{"compound": "a 5-layer stack of WS2 in AbA BcB AbA CaC AbA stacking", "system": "sites lettered from the bottom, anions in capitals", "method": "LDA", "remark": "not checked against measurements", "lattice constant (fixed at the monolayer value) [Å]": 3.131, "change in electrostatic potential from the bottom vacuum to the top vacuum [mV]": -2.3, "vertical electric polarisation P_2D (upwards taken as positive) [pC/m]": -0.020}
{"compound": "HfCl4 adsorbed on 4H-SiC(0001), with one OH on each top Si atom", "system": "coverage 1.02 per nm², intact", "method": "ωB97M-V//r²SCAN+rVV10", "remark": "not checked against measurements; an idealized termination", "adsorption energy, negative when adsorption is favourable [eV]": -0.48}
{"compound": "oxygen vacancy (V_O) in the vicinity of the SiO2/GaN(1-100) interface", "system": "0.7 Å into the amorphous SiO2 from interface 1, total charge +1, reaction: H in the O vacancy → the vacancy + H on a nearby anion", "method": "HISS", "remark": "one path at one site in one model; not checked against measurements", "forward reaction barrier [eV]": 1.67, "reverse energy barrier [eV]": 0.55, "reaction energy (negative = exothermic) [eV]": 1.12}
{"compound": "a-Al2O3 slab with 7.2 surface OH per nm²", "system": "reaction O-H* + Hf(MeCp)2Me(OMe) → O-Hf(MeCp)2Me* + MeOH (Hf(MeCp)2Me(OMe) = methoxo(methyl)bis(methylcyclopentadienyl)hafnium), 2.22 nm² cell", "method": "optB88-vdW//r²SCAN+rVV10", "remark": "r2SCAN+rVV10 missed its lab check on barriers; a lower path may exist; one patch of a glass that a learned potential made; the slab has a lower form", "saddle-point energy relative to the isolated reactants [eV]": -0.88}